First-principles data

compound	space group	theory	volume [Å^3/atom]
As1 Ba1 Li2 P1	I4mm, tetragonal	r2SCAN meta-GGA	21